| formula | space group | method | energy above the ground-state hull [meV/atom] | cohesive energy E_c [eV/atom] | crystal density [g/cm³] |
|---|---|---|---|---|---|
| AlCl6MgRb | #163 | r²SCAN+rVV10 | 53 | 3.68 | 2.35 |